At the PBEsol level, BaB2GeO6 (No. 148) (+0.75% uniaxial deformation along [0001]) shows a lowest optical-branch frequency at the BZ center (negative for an imaginary mode) of 98.31 cm-1, a direction-averaged optical dielectric constant of 3.348, a static refractive index n(0) averaged over directions of 1.830 and a ne − no of -0.106.
At the HSE06 level, PdAu4Sn (C2/m) shows a calculated VBM–CBM gap of 0.00 eV.
According to LDA, H (I4/mmm) has a lowest optical-branch frequency at the BZ center (negative for an imaginary mode) of 221.1 cm-1.
According to LDA, CsNaLiP (cesium sodium lithium phosphide) (No. 160) has a V/N of 28.2 Å3/atom.
According to r2SCAN, Hg4SSeTe2 (R3m) has a lowest optical-branch frequency at the BZ center (negative for an imaginary mode) of 14.69 cm-1.
According to r²SCAN+rVV10, SrLi2S2 (strontium lithium sulfide) (No. 164) has a formation energy per atom of -1.93 eV atom⁻¹.
At the rSCAN level, LaPt3 intermetallic (No. 221) (lattice parameters set to LaSn3 values) (remark: doubtful) shows a mean Fermi velocity ⟨vF⟩ of 3.917 10⁵ m/s.
At the HSE06 level, NiPt2Cu intermetallic (No. 47) shows a V/N of 13.6 Å3/atom.
At the HSE06 level, ordered Sn0.5Ge1.5C (No. 156) (P = 2.5 GPa) shows a lowest optical-branch frequency at the BZ center (negative for an imaginary mode) of 64.86 cm-1.
According to r2SCAN, CaCo2SiSb (I4mm) (-1.2% biaxial strain in the (001) plane) has an out-of-plane strain normal to (001) of 1.373 %.
At the r2SCAN level, Co3Al2 intermetallic (No. 166) (remark: without LO-TO splitting) shows a highest-frequency Γ mode without LO–TO splitting of 388 cm-1.
At the PBEsol level, zirconium germanate (No. 109) shows a harmonic average of the effective mass of holes over crystal directions of 1.744 mₑ.
According to PBEsol, TiPtAu2 intermetallic (No. 63) has a V/N of 15.9 Å3/atom.
At the WC level, ordered Cs0.5Rb1.5Se (No. 115) (lattice parameters set to CsRb3S2 values) shows a lowest optical-branch frequency at the BZ center (negative for an imaginary mode) of 52.06 cm-1.
According to PET-OMAD-S (machine-learned potential), YAgZn intermetallic (No. 187) has a single-crystal elastic constant C44 of 20.37 GPa, a Γ-point frequency of the computational cell's topmost phonon branch of 182.1 cm-1, an isotropic Poisson ratio (VRH) of 0.339, a longitudinal wave velocity of the polycrystalline aggregate of 3.812 km s⁻¹, a transverse elastic wave velocity in the polycrystal of 1.881 km s⁻¹ and a Debye temperature (elastic) of 230.8 K.
According to PBEsol, AuGaTe2 (gold gallium telluride) (No. 122) has a V/N of 29.5 Å3/atom.
According to WC, magnesium hafnate (No. 148) (remark: doubtful) has an electron band mass of 0.53 mₑ.
At the PET-MAD-S 1.6 (machine-learned potential) level, Nb3MoCN2 (Imm2) (remark: without LO-TO splitting) shows a highest-frequency Γ mode without LO–TO splitting of 666 cm-1.
According to r2SCAN, Pt2AgAu5 intermetallic (No. 139) (-3% uniaxial deformation along [110]) has a lattice constant a of 5.741 Å, a unit-cell parameter c of 8.173 Å, a crystallographic density Dx of 18.30 g/cm³, a mean NN distance of 2.849 Å, a shortest Ag–neighbor distance in the first coordination shell of 2.849 Å and a longest Ag–X distance (X = first-shell neighbor) of 2.911 Å.
At the PET-OMAD-S (machine-learned potential) level, Cs2AgAs (cesium silver arsenide) (No. 63) (remark: without LO-TO splitting) shows a highest-frequency Γ mode without LO–TO splitting of 217 cm-1.
At the r²SCAN+D3(BJ)-ATM level, LaTiTaO6 (lanthanum titanium tantalum oxide) (No. 163) shows a calculated VBM–CBM gap of 4.00 eV.
At the r2SCAN level, Mn8B3C (No. 89) (remark: doubtful: the cell and its end members may not have kept one structure) shows an E_mix (ref. Mn2B and Mn2C, both I4/mcm) of 41.75 meV/atom.
At the SevenNet-0 (machine-learned potential) level, ScMoSnN (scandium molybdenum tin nitride) (No. 187) shows a formation energy per atom of -0.75 eV atom⁻¹.
At the LDA level, Y3O (P6322) shows a D(E) averaged from about 0.2 eV below to about 0.2 eV above EF of 1.296 states/eV per atom.
At the BEEF-vdW level, HfSn2Se6 (hafnium tin selenide) (No. 148) (+2.4% uniaxial deformation along [11-20]) shows a calculated Eg^dir of 0.438 eV.
According to r2SCAN, Ni2In-type MnCoGe (under biaxial strain of +2.4% in the (10-10) plane, other dimensions fixed) has a net magnetization of 1.48 μ_B/atom. When unstrained MnCoGe (Ni2In type, P63/mmc) is measured, the saturation moment per atom is 0.9 μB.
According to r²SCAN+rVV10, Nb2S (P4/nmm) (+3% uniaxial strain along [110]) has a D(E) averaged from about 0.2 eV below to about 0.2 eV above EF of 0.620 states/eV per atom, a strain-induced change in total energy of 12.42 meV/atom and a σ (uniaxial, tension positive) of 7.591 GPa.
At the WC level, Ba2TlTaO6 (barium thallium tantalum oxide) (No. 225) shows a calculated Eg^dir of 2.647 eV.
According to MS1, SiC (P-6m2) (-3% uniaxial strain along [0001], other dimensions held) has a calculated VBM–CBM gap of 1.91 eV. As measured, unstrained SiC (phase not stated) has a band gap of 3.23 eV (one of several polytypes).
At the LDA level, LiIrSe2 (R-3m) (+3% biaxial strain in the (11-20) plane, other dimensions held) shows a strain-induced change in total energy of 12.91 meV/atom and an average in-plane stress (σxx + σyy)/2 (tensile > 0) of 3.678 GPa.
According to PBEsol, Al3P2As (No. 119) ((110) plane strained biaxially by -0.5%) (remark: doubtful) has a κL,c(300 K) of 30.41 W/m·K.
According to r²SCAN+D3(BJ), BeZn3S4 (Amm2) has an electron band mass of 0.24 mₑ.